r²SCAN+SOC run on (100)-oriented YPd₂Sn₂ surface (space group P4/nmm, tetragonal), film thickness 8.8 Å finished: density of states within about 0.2 eV of the Fermi level = 0.517 states/eV per atom
optB86b-vdW run on wurtzite manganese telluride (space group P6₃mc, hexagonal) (remark: not the ground state) finished: density of states within about 0.2 eV of the Fermi level = 0.720 states/eV per atom, mean Fermi velocity = 1.301 10⁵ m/s, spin polarisation near the Fermi level = -72.22 %, largest spin moment on one atom = 4.266 μB [experiment: MnTe (NiAs type, P63/mmc): ordered moment 5 μB (for Mn)]
HSE run on (10-10)-oriented WCo₄Al surface (space group P-3m1, trigonal), film thickness 8.0 Å finished: density of states within about 0.2 eV of the Fermi level = 0.257 states/eV per atom, spin polarisation near the Fermi level = 10.68 %, largest spin moment on one atom = 2.203 μB
HSE run on RhPd, (11-20)-oriented slab, ≈10 Å thick, Pd → Au substitution at the outermost Pd sites finished: density of states within about 0.2 eV of the Fermi level = 0.913 states/eV per atom
PBEsol+SOC run on CeCuOTe (space group P4/nmm, tetragonal) finished: density of states within about 0.2 eV of the Fermi level = 1.614 states/eV per atom, largest spin moment on one atom = 0.847 μB, largest orbital moment on one atom, in size = 0.835 μB
r²SCAN run on Ti3Co2Al3 (space group P-62m) finished: density of states within about 0.2 eV of the Fermi level = 0.415 states/eV per atom
SOGGA run on (11-20)-oriented LaRhGa surface (space group P6₃/mmc, hexagonal), film thickness 8.7 Å finished: density of states within about 0.2 eV of the Fermi level = 0.769 states/eV per atom
mBEEF run on NbTe₃ (space group Cmcm, orthorhombic) finished: density of states within about 0.2 eV of the Fermi level = 0.426 states/eV per atom
r²SCAN run on (100)-oriented PdPb₂ surface (space group I4/mcm, tetragonal), film thickness 13.8 Å finished: density of states within about 0.2 eV of the Fermi level = 0.526 states/eV per atom
MVS run on HfZr₂TiTe₈ (space group P2/m, monoclinic), ultrathin sheet, 1-layer-thick film (remark: doubtful) finished: density of states within about 0.2 eV of the Fermi level = 0.235 states/eV per atom
vdW-DF2 run on MnFe2Pt2Ni (space group P4/mmm), (110) surface, 7.6 Å film (remark: not the ground state) finished: density of states within about 0.2 eV of the Fermi level = 0.857 states/eV per atom, spin polarisation near the Fermi level = -54.64 %, largest spin moment on one atom = 4.263 μB
HSE run on YMnFeGe₂, (100)-oriented slab, ≈8 Å thick, Mn → Cu substitution at the outermost Mn sites finished: density of states within about 0.2 eV of the Fermi level = 0.339 states/eV per atom, spin polarisation near the Fermi level = -30.59 %, largest spin moment on one atom = 3.587 μB
SG4 run on YCo2Ge2 (space group P4/nmm), (100) surface, 4.0 Å film (remark: doubtful) finished: density of states within about 0.2 eV of the Fermi level = 0.946 states/eV per atom
HSE run on Ti5In2Sb (space group I4/mmm), (100) surface, 6.2 Å film finished: density of states within about 0.2 eV of the Fermi level = 0.758 states/eV per atom
WC run on (001)-oriented La₃NPBi surface (space group P2₁/m, monoclinic), film thickness 9.3 Å finished: density of states within about 0.2 eV of the Fermi level = 0.123 states/eV per atom
LDA run on YAu₂In, (11-20)-oriented slab, ~9 Å thick, indexed on the ordered crystal's axes finished: density of states within about 0.2 eV of the Fermi level = 0.656 states/eV per atom